formula	symmetry	system	theory	remark	result
HZO	Pc	carbon substitutional on oxygen (CO), polar orthorhombic phase, Hf and Zr in alternate (001) planes, charge +1, spin 1/2, on the O site with 2 Hf and 2 Zr at a mean 2.19 Å, about C1 symmetry, nucleus: O with 2 Zr at 2.04 to 2.27 Å and 1 Hf at 2.08 Å, 2.57 Å from the atom with the most spin	HSE06	this charge is never the stable one	Fermi contact hyperfine coupling a_iso of ¹⁷O -19.4 MHz; anisotropic ¹⁷O hyperfine coupling constant b (A∥ = a + 2b) -6.13 MHz; CQ(¹⁷O) 1.76 MHz; EFG asymmetry parameter η 0.25; integrated spin magnetization in the atom's Voronoi volume 0.041 electrons; site-projected net spin of s character (PAW sphere) 0.002 electrons
a-InGaZnO4 (low density, 5.24 g/cc)	-	O atom (bonded to 2 Ga and 1 Zn; 3.10 Å from the defect) at interstitial H (charge -1; as a hydroxyl; nearest metals Zn at 2.4 Å, Zn at 2.4 Å, Ga at 2.6 Å, In at 2.9 Å and In at 3.5 Å)	LAK on r2SCAN geometries	such values missed their lab check; a learned potential made the glass; it may ionize in a larger cell; metals trap two of the electrons, and in HSE06 such forms are almost never as stable as charge +1	¹⁷O NMR quadrupolar coupling parameter C_Q 5.30 MHz
pair of neutral Lu and Bi atoms in vacuum	-	lowest state identified, spin-unrestricted SCF	scalar-relativistic MP2	unlike r2SCAN's	difference between the numbers of majority- and minority-spin electrons at 1.4 Å 0.00
gaseous InMe(OMe)2⁻	-	doublet, anion of: dimethoxo(methyl)indium	ωB97X-D3(BJ)	-	zero-point energy EZP 3.140 eV
otherwise H-covered Si(001)-(2×1) with SB steps (nonrebonded)	-	reaction SiH2Cl* + H* → SiH2* + HCl(g) (elimination from an adsorbed fragment; the group's Cl leaves with the other site's H) at two neighbouring atoms of a step's edge (Si-SiH2Cl and Si-H), 4.73 nm² slab cell	transition-state theory on RPBE//r2SCAN+rVV10	not checked against measurements; a lower path may exist; the products lie above the transition state	lg(k/s⁻¹) at 400 °C -6.4; lg(k/s⁻¹) at 600 °C -2.0; lg(k/s⁻¹) at 800 °C 0.8; lg(k/s⁻¹) at 1000 °C 2.7
W(110)/a-Al2O3/W(110) stack with 6.2 extra O atoms per nm²	-	W atom (bonded to 1 O at 2.08 Å and 9 W at 2.58 to 3.21 Å; in the electrode's outer plane) in a stack	LAK ΔSCF on r2SCAN geometries	atoms' shifts narrowly missed their lab check; one small model of the interface; the stack has a lower, rebuilt form	W 4f7/2 binding energy relative to the Fermi level, calibrated to one measured line 30.97 eV; EB(W 4f) − mean EB(W 4f, electrode interior) -0.22 eV
Hf2Si2O5N2 in non-crystalline form	-	reaction Hf-N + H2O → Hf-OH + H-N of one molecule with one Hf-N bond, search over bonds of this kind, lowest result	rev-vdW-DF2 on r2SCAN+rVV10 geometries	barely checked against measurements; a learned potential made the glass; probably about 0.2 eV too low, to judge by coupled cluster on molecules; the search is unsure in glasses with a metal; the attacked bond doesn't fully break	TS energy (relative to the isolated molecule and bare glass) -0.56 eV
Si4O5N2 on (001)-oriented Si	-	Si atom (bonded to 3 N at 1.73 to 1.76 Å and 1 Si at 2.38 Å; 1.5 Å from the defect's centre; 2.7 Å into the amorphous Si4O5N2 from the interface) at an O vacancy (charge 0; 1.3 Å into the amorphous Si4O5N2 from the interface) in a stack	PBEsol ΔSCF on HSE06 geometries	atoms' shifts narrowly missed their lab check; one small model of the interface; the frozen core made Si's shifts 12% too large in test molecules; includes this model's interface dipole	Si 2p XPS chemical shift from the mean binding energy inside the defect-free silicon 1.72 eV; initial-state (IS) core-level shift ΔEIS of Si 2p, with the mean binding energy inside the defect-free silicon taken as zero 0.62 eV; total minus initial-state Si 2p binding energy shift, both relative to the interior average of the defect-free Si 1.10 eV
decomposition of adsorbed Rh(cyclo[CCHCHCHCH]) to an adsorbed rhodium atom and adsorbed cyclo[CCHCHCHCH] on the RhAl(110) surface terminated by both aluminum and rhodium	-	-	r2SCAN+rVV10//rev-vdW-DF2	the same calculation in rev-vdW-DF2 missed its lab check; the saddle has no imaginary mode on a rigid slab	transition-state energy relative to the adsorbed reactant 0.74 eV
O vacancy near the interface of monoclinic HfO2 with its (001) face on amorphous SiO2	-	3.5 Å into the monoclinic HfO2 from interface 2, at a site bonded to 3 Hf, Fermi level at the VBM of monoclinic HfO2, against O2 molecules	r2SCAN	one site in one model; a nearby site is lower; a lower state of another sort isn't counted; not checked against measurements	formation energy of the +1 charge state 3.42 eV
trinickel silicide	Pm-3m	Ni excess of 0.2 at.%	RPBE + dilute-defect thermodynamics	the same calculation in r2SCAN missed its lab check on diffusion in compounds; uses lower magnetic states in which it wasn't relaxed	Ea,eff(V_Ni, 300 °C), formation plus migration 2.56 eV; Ea,eff(V_Si, 300 °C), formation plus migration 3.14 eV; total effective activation energy Q for diffusion by the Ni antisite/vacancy defect pair at 300 °C, sum of formation and migration terms 2.77 eV; total effective activation energy Q for diffusion by the Si antisite/vacancy defect pair at 300 °C, sum of formation and migration terms 4.48 eV; effective diffusion activation energy at 300 °C, divacancy mechanism, including formation and migration terms 3.43 eV; apparent activation energy for interstitial-mediated diffusion at 300 °C, Ni interstitial, formation plus migration 2.98 eV
Mo(110) + 3.6 Br/nm² (adsorbed on the bare surface)	-	removal of one surface atom as Mo(g), lateral cell area of 0.84 nm²	rev-vdW-DF2//r2SCAN+rVV10	not checked against measurements; an upper bound	energy of removal at the most favourable site found, using surface ligands where any are needed 7.94 eV
an isolated pair of neutral Rb and Zr atoms	-	lowest electronic state found, head-on collision, by centre-of-mass energy	scalar-relativistic LDA	not checked against measurements	minimum interatomic separation R_min in a collision at 1 eV 2.190 angstrom; minimum interatomic separation R_min in a collision at 3 eV 2.009 angstrom; minimum interatomic separation R_min in a collision at 10 eV 1.751 angstrom; minimum interatomic separation R_min in a collision at 30 eV 1.481 angstrom; minimum interatomic separation R_min in a collision at 100 eV 1.172 angstrom; minimum interatomic separation R_min in a collision at 300 eV 0.900 angstrom
the gas-phase dissociative electron attachment e⁻ + GaCl2(OPh) → GaCl(OPh)⁻ + Cl	-	-	r2SCAN-D4//ωB97X-D3(BJ)	not checked against measurements	thermodynamic threshold energy at 0 K 1.11 eV
gas-phase electron-impact dissociative ionization Ni(OAc)2 + e⁻ → OAc⁺ (rearranged) + Ni(OAc) + 2e⁻	-	-	PBE0-D3(BJ)//ωB97X-D3(BJ)	not checked against measurements; a ground state's spin is unsure	thermodynamic threshold energy at 0 K 11.96 eV
β-Si3N4(0001) with 6.0 NH2/nm² and 6.0 NH/nm²	-	band of the bend of NH bonded to two Si (the higher in wavenumber of 2 such; one mode per cell) at the reacting site before the step N-H* + SiMe2(NMe2)2 → N-SiMe(NMe2)2* + CH4, lateral cell size 1.5 nm²	PBEsol	such values missed their lab check in r2SCAN+rVV10	harmonic vibrational wavenumber ν̃ 1186 1/cm